Calculations on an O atom (bonded to 3 In and 1 Zn; 3.90 Å from the defect) at an O vacancy holding two H (charge 0; as two H on metals; the missing O was bonded to 3 In and 1 Ga; nearest metals In at 2.2 Å, In at 2.2 Å, In at 2.2 Å, Ga at 2.3 Å and In at 3.1 Å) in amorphous In-Ga-Zn oxide (In:Ga:Zn = 4:1:1) with LAK on r2SCAN geometries (remark: such values missed their lab check; a learned potential made the glass) yield a ¹⁷O quadrupole coupling constant (C_Q) of 1.48 MHz.
Calculations on an O atom (bonded to 3 Ga; 2.62 Å from the defect) at an O vacancy (charge +2; the missing O was bonded to 3 Ga; nearest metals Ga at 1.9 Å, Ga at 2.1 Å, Ga at 2.3 Å, Ga at 3.0 Å and Ga at 3.1 Å) in glassy Ga2O3 with HSE06 on r2SCAN geometries (remark: such values missed their lab check; a learned potential made the glass; includes a lasting rearrangement of the glass) yield a ¹⁷O quadrupole coupling constant (C_Q) of 5.95 MHz.
With r²SCAN, we obtain for an O atom (bonded to 1 In, 1 Ga and 2 Zn; 3.85 Å from the defect) at interstitial H (charge +1; as a hydroxyl; nearest metals Ga at 2.3 Å, Zn at 2.5 Å, Zn at 2.7 Å, In at 2.8 Å and In at 3.5 Å) in a-InGaZnO4 model prepared by cooling at 270 K/ps (remark: such values missed their lab check; a learned potential made the glass; includes a lasting rearrangement of the glass) a ¹⁷O quadrupole coupling constant (C_Q) of -2.28 MHz and an electric-field-gradient (EFG) asymmetry η of 0.81.
With LAK on r2SCAN geometries, we obtain for an O atom (bonded to 4 Zn; 3.38 Å from the defect) at an O vacancy (charge 0; the missing O was bonded to 1 In and 3 Zn; nearest metals In at 1.3 Å, Zn at 1.7 Å, Zn at 2.4 Å, Zn at 2.6 Å and Zn at 3.5 Å) in amorphous In-Zn oxide (In:Zn = 1:2) (remark: such values missed their lab check; a learned potential made the glass) a ¹⁷O quadrupole coupling constant (C_Q) of 2.69 MHz.
Calculations on an O atom (bonded to 4 Zn; 3.07 Å from the defect) at an O vacancy holding one H (charge +1; as H on metal; the missing O was bonded to 1 In and 3 Zn; nearest metals In at 2.0 Å, Zn at 2.1 Å, Zn at 2.2 Å, Zn at 2.7 Å and Zn at 3.2 Å) in a-In–Ga–Zn–O with cation ratio In:Ga:Zn = 3:1:1 with HSE06 on r2SCAN geometries (remark: such values missed their lab check; a learned potential made the glass; the sign means little, as η is near 1) yield a ¹⁷O quadrupole coupling constant (C_Q) of -0.88 MHz.
Calculations on an O atom (bonded to 1 In, 1 Ga and 1 Zn; 3.23 Å from the defect) at an O vacancy holding one H (charge -1; as H on metal; the missing O was bonded to 1 In, 1 Ga and 2 Zn; nearest metals Zn at 1.6 Å, In at 2.0 Å, In at 2.2 Å, Zn at 2.3 Å and Ga at 3.0 Å) in a-In–Ga–Zn–O with cation ratio In:Ga:Zn = 4:2:3 with r²SCAN (remark: such values missed their lab check; a learned potential made the glass; it may ionize in a larger cell; metals trap two of the electrons, and in HSE06 such forms are almost never as stable as charge +1) yield a ¹⁷O quadrupole coupling constant (C_Q) of 5.85 MHz and an electric-field-gradient (EFG) asymmetry η of 0.18.
Calculations on an O atom (neighbours Ga at 1.87 Å (which has 5 O), In at 2.06 Å (5 O), In at 2.12 Å (5 O); 2.68 Å from the defect) at an O vacancy holding two H (charge 0; as two H on metals; the missing O was bonded to 3 In and 1 Zn; nearest metals In at 1.9 Å, In at 2.5 Å, In at 2.5 Å, Zn at 2.6 Å and In at 3.6 Å) in a-In–Ga–Zn–O with cation ratio In:Ga:Zn = 5:1:3 with r²SCAN (remark: such values missed their lab check; a learned potential made the glass) yield a ¹⁷O quadrupole coupling constant (C_Q) of -4.71 MHz and an electric-field-gradient (EFG) asymmetry η of 0.75.
Calculations on an O atom (bonded to 3 In; to 4 In without the defect; 2.73 Å from the defect) at interstitial H (charge -1; as a hydroxyl; nearest metals In at 2.6 Å, In at 2.7 Å, In at 2.8 Å, In at 2.9 Å and In at 3.0 Å) in glassy In2O3 with r²SCAN (remark: such values missed their lab check; a learned potential made the glass; metals trap two of the electrons, and in HSE06 such forms are almost never as stable as charge +1; includes a lasting rearrangement of the glass) yield a ¹⁷O quadrupole coupling constant (C_Q) of 5.58 MHz and an electric-field-gradient (EFG) asymmetry η of 0.39.
With r²SCAN, we obtain for an O atom (bonded to 3 In; 3.28 Å from the defect) at an O vacancy holding two H (charge +2; as one H on metal and a hydroxyl; the missing O was bonded to 3 In and 1 Zn; nearest metals Zn at 1.9 Å, In at 2.0 Å, In at 2.3 Å, In at 2.9 Å and Zn at 3.7 Å) in amorphous In-Ga-Zn oxide (In:Ga:Zn = 1:1:2) (remark: such values missed their lab check; a learned potential made the glass) a ¹⁷O quadrupole coupling constant (C_Q) of 3.15 MHz and an electric-field-gradient (EFG) asymmetry η of 0.53.
Calculations on an O atom (of a hydroxyl; neighbours Ga at 2.03 Å (which has 6 O), In at 2.29 Å (6 O), In at 2.32 Å (4 O); H at 0.966 Å; 0.97 Å from the defect) at interstitial H (charge -1; as a hydroxyl; nearest metals In at 2.6 Å, Ga at 2.6 Å, In at 2.8 Å, In at 2.8 Å and In at 3.1 Å) in a-In-Ga-O (cation ratio In:Ga = 3:1) with r²SCAN (remark: such values missed their lab check; a learned potential made the glass; it may ionize in a larger cell; metals trap two of the electrons, and in HSE06 such forms are almost never as stable as charge +1; includes a lasting rearrangement of the glass) yield a ¹⁷O quadrupole coupling constant (C_Q) of -6.86 MHz and an electric-field-gradient (EFG) asymmetry η of 0.22.
With HSE06 on r2SCAN geometries, we obtain for an O atom (bonded to 1 In and 3 Zn; 1.85 Å from the defect) at interstitial H (charge -1; as a hydroxyl; nearest metals Zn at 2.2 Å, Zn at 2.4 Å, Zn at 2.4 Å, In at 2.6 Å and Zn at 2.7 Å) in a-In-Zn-O (cation ratio In:Zn = 1:3) (remark: such values missed their lab check; a learned potential made the glass; it may ionize in a larger cell; metals trap two of the electrons, and in HSE06 such forms are almost never as stable as charge +1; includes a lasting rearrangement of the glass) a ¹⁷O quadrupole coupling constant (C_Q) of 3.33 MHz.
Calculations on an O atom (bonded to 2 Ga and 2 Zn at 1.89 to 2.06 Å) in a-In–Ga–Zn–O with cation ratio In:Ga:Zn = 2:1:1 (non-defective cell, melt-quench realization 3) with r2SCAN with semicore states (remark: such values missed their lab check; a learned potential made the glass; the sign means little, as η is near 1) yield a ¹⁷O quadrupole coupling constant (C_Q) of -2.11 MHz.
Calculations on an O atom (bonded to 2 Ga and 1 Zn; 2.98 Å from the defect) at an O vacancy (charge 0; the missing O was bonded to 3 Ga; nearest metals Ga at 1.4 Å, Ga at 1.6 Å, Ga at 2.3 Å, Ga at 3.4 Å and Zn at 3.4 Å) in a-Ga-Zn-O (cation ratio Ga:Zn = 2:1) with HSE06 on r2SCAN geometries (remark: such values missed their lab check; a learned potential made the glass) yield a ¹⁷O quadrupole coupling constant (C_Q) of 5.99 MHz.
Calculations on an O atom (of a hydroxyl; neighbours Ga at 1.92 Å (which has 5 O), Zn at 2.07 Å (5 O); H at 0.971 Å; 0.97 Å from the defect) at interstitial H (charge -1; as a hydroxyl; nearest metals Ga at 2.4 Å, Zn at 2.5 Å, Zn at 2.5 Å, In at 2.6 Å and Ga at 2.8 Å) in amorphous In-Ga-Zn oxide (In:Ga:Zn = 1:2:1) with HSE06 on r2SCAN geometries (remark: such values missed their lab check; a learned potential made the glass; metals trap two of the electrons, and in HSE06 such forms are almost never as stable as charge +1; the sign means little, as η is near 1) yield a ¹⁷O quadrupole coupling constant (C_Q) of 7.09 MHz and an electric-field-gradient (EFG) asymmetry η of 0.78.
With LAK on r2SCAN geometries, we obtain for an O atom (bonded to 2 In, 1 Ga and 1 Zn; 2.88 Å from the defect) at interstitial H (charge -1; as a hydroxyl; nearest metals Ga at 2.4 Å, In at 2.6 Å, Ga at 2.6 Å, In at 3.0 Å and Zn at 3.1 Å) in a-In–Ga–Zn–O with cation ratio In:Ga:Zn = 2:3:1 (remark: such values missed their lab check; a learned potential made the glass; metals trap two of the electrons, and in HSE06 such forms are almost never as stable as charge +1) a ¹⁷O quadrupole coupling constant (C_Q) of 2.21 MHz.
Calculations on an O atom (bonded to 1 In and 2 Ga at 1.84 to 2.09 Å) in amorphous In-Ga-Zn oxide (In:Ga:Zn = 2:2:1) (defect-free, quenched sample 2) with r²SCAN (remark: such values missed their lab check; a learned potential made the glass) yield a ¹⁷O quadrupole coupling constant (C_Q) of 6.11 MHz and an electric-field-gradient (EFG) asymmetry η of 0.41.
Calculations on an O atom (bonded to 3 In and 1 Zn; 2.65 Å from the defect) at an O vacancy (charge 0; the missing O was bonded to 1 In and 3 Zn; nearest metals In at 1.5 Å, Zn at 1.5 Å, Zn at 2.4 Å, Zn at 2.9 Å and In at 3.5 Å) in a-In–Ga–Zn–O with cation ratio In:Ga:Zn = 5:1:6 with LAK on r2SCAN geometries (remark: such values missed their lab check; a learned potential made the glass; it may ionize in a larger cell; the sign means little, as η is near 1) yield a ¹⁷O quadrupole coupling constant (C_Q) of -1.52 MHz.
Calculations on an O atom (bonded to 3 In and 1 Zn at 1.98 to 2.17 Å) in a-In–Ga–Zn–O with cation ratio In:Ga:Zn = 3:1:2 (non-defective cell, melt-quench realization 5) with HSE06 on r2SCAN geometries (remark: such values missed their lab check; a learned potential made the glass) yield a ¹⁷O quadrupole coupling constant (C_Q) of 1.14 MHz.
Calculations on an O atom (bonded to 3 Ga; 3.62 Å from the defect) at interstitial H (charge +1; as a hydroxyl; nearest metals In at 2.4 Å, Ga at 2.5 Å, Ga at 2.6 Å, Ga at 2.8 Å and Ga at 3.0 Å) in a-In–Ga–Zn–O with cation ratio In:Ga:Zn = 1:4:1 with LAK on r2SCAN geometries (remark: such values missed their lab check; a learned potential made the glass) yield a ¹⁷O quadrupole coupling constant (C_Q) of 4.96 MHz.
With HSE06 on r2SCAN geometries, we obtain for an O atom (bonded to 2 Ga and 1 Zn; 3.58 Å from the defect) at interstitial H (charge +1; as a hydroxyl; nearest metals Ga at 2.4 Å, Ga at 2.5 Å, Ga at 2.5 Å, Ga at 2.7 Å and In at 3.2 Å) in a-In–Ga–Zn–O with cation ratio In:Ga:Zn = 1:3:2 (remark: such values missed their lab check; a learned potential made the glass) a ¹⁷O quadrupole coupling constant (C_Q) of 5.57 MHz.
With HSE06 on r2SCAN geometries, we obtain for an O atom (bonded to 1 Ga and 2 Zn; 3.06 Å from the defect) at an O vacancy (charge 0; the missing O was bonded to 1 Ga and 2 Zn; nearest metals Ga at 1.6 Å, Zn at 1.7 Å, Zn at 2.4 Å, Zn at 2.8 Å and Zn at 2.8 Å) in a-Ga-Zn-O (cation ratio Ga:Zn = 1:5) (remark: such values missed their lab check; a learned potential made the glass; the sign means little, as η is near 1) a ¹⁷O quadrupole coupling constant (C_Q) of -3.56 MHz.
With HSE06 on r2SCAN geometries, we obtain for an O atom (bonded to 3 In and 1 Ga; 3.03 Å from the defect) at an O vacancy (charge 0; the missing O was bonded to 2 In and 1 Ga; nearest metals In at 1.7 Å, In at 1.8 Å, Ga at 2.2 Å, In at 3.6 Å and Zn at 3.8 Å) in amorphous In-Ga-Zn oxide (In:Ga:Zn = 10:1:1) (remark: such values missed their lab check; a learned potential made the glass; it may ionize in a larger cell) a ¹⁷O quadrupole coupling constant (C_Q) of -2.32 MHz.
Calculations on an O atom (bonded to 2 Ga and 2 Zn at 1.92 to 2.21 Å) in a-Ga-Zn-O (cation ratio Ga:Zn = 1:1) (non-defective cell, melt-quench realization 1) with r²SCAN (remark: such values missed their lab check; a learned potential made the glass) yield a ¹⁷O quadrupole coupling constant (C_Q) of -2.71 MHz and an electric-field-gradient (EFG) asymmetry η of 0.46.
Calculations on an O atom (bonded to 1 In and 3 Zn; 3.74 Å from the defect) at interstitial H (charge -1; as H on metal; nearest metals Zn at 1.7 Å, Zn at 1.8 Å, Zn at 2.2 Å, Zn at 2.7 Å and Zn at 2.9 Å) in a-In–Ga–Zn–O with cation ratio In:Ga:Zn = 1:1:4 with HSE06 on r2SCAN geometries (remark: such values missed their lab check; a learned potential made the glass; usually not the lowest form at this charge; the sign means little, as η is near 1) yield a ¹⁷O quadrupole coupling constant (C_Q) of 1.93 MHz.
With r²SCAN, we obtain for an O atom (bonded to 2 In and 2 Zn; 3.10 Å from the defect) at interstitial H (charge -1; as H on metal; nearest metals Zn at 1.7 Å, In at 1.8 Å, Zn at 2.5 Å, In at 2.8 Å and Zn at 3.3 Å) in a-In-Zn-O (cation ratio In:Zn = 1:1) (remark: such values missed their lab check; a learned potential made the glass; usually not the lowest form at this charge) a ¹⁷O quadrupole coupling constant (C_Q) of -2.02 MHz and an electric-field-gradient (EFG) asymmetry η of 0.75.
Calculations on an O atom (bonded to 1 Ga and 3 Zn; 3.01 Å from the defect) at an O vacancy (charge 0; the missing O was bonded to 1 Ga and 2 Zn; nearest metals Ga at 1.5 Å, Zn at 1.6 Å, Zn at 2.0 Å, Ga at 3.1 Å and Zn at 3.6 Å) in amorphous Ga-Zn oxide (Ga:Zn = 1:2) with r²SCAN (remark: such values missed their lab check; a learned potential made the glass) yield a ¹⁷O quadrupole coupling constant (C_Q) of -2.02 MHz and an electric-field-gradient (EFG) asymmetry η of 0.34.
Calculations on an O atom (bonded to 2 In and 2 Zn at 1.99 to 2.28 Å) in amorphous In-Ga-Zn oxide (In:Ga:Zn = 1:3:6) (defect-free, quenched sample 2) with r2SCAN with semicore states (remark: such values missed their lab check; a learned potential made the glass) yield a ¹⁷O quadrupole coupling constant (C_Q) of 1.60 MHz.
Calculations on an O atom (bonded to 1 In and 2 Ga; 3.70 Å from the defect) at interstitial H (charge -1; as H on metal; nearest metals Ga at 1.6 Å, In at 1.9 Å, Ga at 2.7 Å, In at 2.9 Å and Ga at 3.0 Å) in a-In-Ga-O (cation ratio In:Ga = 1:1) with HSE06 on r2SCAN geometries (remark: such values missed their lab check; a learned potential made the glass; usually not the lowest form at this charge) yield a ¹⁷O quadrupole coupling constant (C_Q) of 4.00 MHz.
Calculations on an O atom (bonded to 3 Ga at 1.84 to 2.08 Å) in a-In-Ga-O (cation ratio In:Ga = 1:2) (non-defective cell, melt-quench realization 2) with HSE06 on r2SCAN geometries (remark: such values missed their lab check; a learned potential made the glass) yield a ¹⁷O quadrupole coupling constant (C_Q) of 5.77 MHz.